According to r²SCAN, Ra3Au [P6322, hexagonal] has a formation energy of -0.39 eV/atom.
According to r²SCAN, Li2HgZrF8 [I-4, tetragonal] has a formation energy of -3.18 eV/atom.
At the r²SCAN+rVV10 level, Cd(NH3)2Br2 [Cmm2, orthorhombic] shows a formation energy of -0.63 eV/atom. In experiments on Cd(NH3)2Br2 (phase not stated), the formation enthalpy is -131.5 kcal/mol (298 K).
According to PBEsol, La6PtZn2 [P-62m, hexagonal] has a formation energy of -0.36 eV/atom.
According to r²SCAN+rVV10, ZrHg5Cd3 [I4mm, tetragonal] has a formation energy of -0.04 eV/atom.
At the r²SCAN+rVV10 level, YSbTe4 [P4/nmm] shows a formation energy of -0.71 eV/atom.
According to r²SCAN+rVV10, KBi [Cmcm, orthorhombic] has a formation energy of -0.45 eV/atom.
According to r²SCAN, MgZr3P4 [Pm-3m] has a formation energy of -1.31 eV/atom.
According to r²SCAN, YRhH3 [Pm-3m, cubic] has a formation energy of -0.63 eV/atom.
According to BEEF-vdW, KBa4Zn2Al3Bi [P-6m2, hexagonal] has a formation energy of -0.37 eV/atom.
According to r²SCAN, BaZn3Sb3 [C2/m, monoclinic] has a formation energy of -0.41 eV/atom.
According to rev-vdW-DF2, NaHS [P21/m, monoclinic] has a formation energy of -0.72 eV/atom. In experiments on NaHS (II, R-3m), the formation enthalpy is -56.5 kcal/mol.
At the r²SCAN level, RbGaO2 [Pbca, orthorhombic] shows a formation energy of -2.01 eV/atom.
At the PBEsol level, Sr7NiGe [P-6m2, hexagonal] shows a formation energy of -0.17 eV/atom.
At the r²SCAN level, NaMnZnGe2 [P4/nmm] shows a formation energy of -0.10 eV/atom.
According to r²SCAN, CaMg2Pt [Cmcm, orthorhombic] has a formation energy of -0.68 eV/atom.
At the PBEsol level, Li2CoRhO4 [R-3m, rhombohedral] shows a formation energy of -1.38 eV/atom.
At the r²SCAN level, Li3LaSbAs [P2/m, monoclinic] shows a formation energy of -1.09 eV/atom.
At the PBEsol level, Li2SnBi [P4/mmm, tetragonal] shows a formation energy of -0.38 eV/atom.
At the r²SCAN+rVV10 level, B2O3 [C2, monoclinic] shows a formation energy of -2.52 eV/atom. In the lab, B2O3 (hexagonal, P3121) shows a formation enthalpy of -1272.8 kJ/mol (298 K).
At the r²SCAN+rVV10 level, NaBe2(BO3)F2 [Ccc2, orthorhombic] shows a formation energy of -2.91 eV/atom.
According to r²SCAN, TlHfS2 [P63/mmc, hexagonal] has a formation energy of -1.25 eV/atom.
According to r²SCAN, ScRhBi [F-43m, cubic] has a formation energy of -0.79 eV/atom.
According to r²SCAN, Tc2Al [I4/mmm, tetragonal] has a formation energy of -0.45 eV/atom.
At the r²SCAN+rVV10 level, Pb(N3)Cl [P21/m, monoclinic] shows a formation energy of -0.20 eV/atom.
At the r²SCAN level, Al4Sb2O9 [Pbam] shows a formation energy of -2.70 eV/atom.
At the r²SCAN level, Sr2CaPd2 [R-3, rhombohedral] shows a formation energy of -0.57 eV/atom.
According to r²SCAN, LiZrIr2 [P63/mmc] has a formation energy of -0.45 eV/atom.
At the r²SCAN level, Rh2Se3 [R-3c, rhombohedral] shows a formation energy of -0.51 eV/atom.
At the r²SCAN+rVV10 level, InGaHfS5 [R3m] shows a formation energy of -1.16 eV/atom.
At the r²SCAN level, ZrH3 [P63/mmc, hexagonal] shows a formation energy of -0.46 eV/atom.
According to HSE06, ZnGeSiO5 [C2/c] has a formation energy of -2.09 eV/atom.